Compound & Case & Functional & Remark & Potential energy with respect to the substrate at rest and the projectile at infinite separation [eV] \\
\hline
dimerized Si(100) (2×1) with a single F chemisorbed on every dimer atom & one impact of a neutral 25 eV Ar atom, incident along the normal, aimed at a point 0.1 Å from the highest Si atom, on a line that passes 0.59 Å from F 1.5 Å above the top and 0.10 Å from Si at the top, slab at 0 K, at the moment of the greatest force on the projectile & PBEsol on r2SCAN geometries & not checked against measurements; one trajectory, not a mean & 8.12 \\
pristine tungsten (110) surface & one impact of a neutral 25 eV Ar atom, incident along the normal, on a line that passes 0.87 Å from W at the top and 0.84 Å from W 2.1 Å below the top, slab at 0 K, at the moment of the greatest force on the projectile & r2SCAN+rVV10 on r2SCAN geometries & not checked against measurements; one trajectory, not a mean & 16.35 \\
pristine platinum (111) surface & one impact of a neutral 6.8 eV Xe atom, polar angle of incidence 30°, impact parameters of 0.83 Å and 1.94 Å with respect to two first-layer Pt atoms, surface temperature 0 K, evaluated when the force on the projectile peaks & PBEsol on r2SCAN geometries & not checked against measurements; one trajectory, not a mean & 3.39 \\